compound & system & theory & remark & result \\
\hline
beta-Si$_{3}$N$_{4}$ (0001) with 6.0 OH and 6.0 NH groups per nm² & reaction O-H* + HfCpCl3 → O-HfCl3* + CpH (HfCpCl3 = trichloro(cyclopentadienyl)hafnium), in-plane cell area 1.50 nm², pressure of the gas 10 Pa & transition-state theory on optB88-vdW//r2SCAN+rVV10 & r2SCAN+rVV10 missed its lab check on sticking probabilities; includes a surface proton's move; the slab has a lower form; with estimated vibrations & log10 of the site-normalized net reaction rate in s⁻¹ at 150 °C, with competing channels neglected -6.4; log10 of the site-normalized net reaction rate in s⁻¹ at 250 °C, with competing channels neglected -5.5; log10 of the site-normalized net reaction rate in s⁻¹ at 350 °C, with competing channels neglected -4.9; log10 of the site-normalized net reaction rate in s⁻¹ at 450 °C, with competing channels neglected -4.4 \\
pristine W(110) & reaction Hf(NMe2)4 → Hf(NMe2)3* + NMe2* (Hf(NMe2)4 = tetrakis(dimethylamido)hafnium) at a full inhibitor layer of (diethylamino)trimethylsilane (bound by SiMe3(NEt2) → SiC7H18N* + ½ H2; 2.0 per nm²), in-plane cell area 1.48 nm², pressure of the gas 10 Pa & transition-state theory on rev-vdW-DF2//r2SCAN+rVV10 & not checked against measurements; an unconfirmed saddle; its electronic state is in doubt; other bonds change too; the inhibitors move aside, over an unknown barrier; the product can fall back, so it assumes a further step that takes 1 s; with estimated vibrations & log10 of the site-normalized net reaction rate in s⁻¹ at 150 °C, with competing channels neglected -32.1; log10 of the site-normalized net reaction rate in s⁻¹ at 250 °C, with competing channels neglected -29.8; log10 of the site-normalized net reaction rate in s⁻¹ at 350 °C, with competing channels neglected -28.1 \\